First-principles data

1. ZrO2 in the tetragonal P42/nmc structure with Dy replacing 12.5% of the cations, charge-balanced by vacancies on 3.12% of the O sites, cell and ions relaxed to zero stress, single Zr28Dy4O62 SQS cell: r²SCAN+rVV10 (remark: not checked against measurements) mean electronic dielectric constant 4.97
2. Li2MgTl in Fm-3m, r2SCAN structure: HSE06 + Boltzmann transport with a constant mean free path (remark: not checked against measurements) transverse Lorentz-force magnetoresistance Δρ/ρ (mean over three axes, B × MFP = 100 T nm) 0.67 %, transverse Lorentz-force magnetoresistance Δρ/ρ (mean over three axes, B × MFP = 1000 T nm) 28 %, orbital contribution to the longitudinal magnetoresistance at Bλ = 100 T nm, averaged over x, y and z 0.41 %, orbital contribution to the longitudinal magnetoresistance at Bλ = 1000 T nm, averaged over x, y and z 15 %
3. Mo in Im-3m, in tension along [111], other stresses relaxed: r²SCAN (remark: not checked against measurements; in r2SCAN an instability sets in before the peak) engineering strain corresponding to the ideal tensile strength 25 %
4. formation of TaF4* and an adsorbed nitrogen atom from TaNF4* on nitrogen-terminated ε-TaN(10-11): optB88-vdW//rev-vdW-DF2 (remark: the same calculation in rev-vdW-DF2 missed its lab check; the saddle has no imaginary mode on a rigid slab; the barrier may be too low, as DFT didn't follow the whole path) transition-state energy relative to the adsorbed reactant 1.35 eV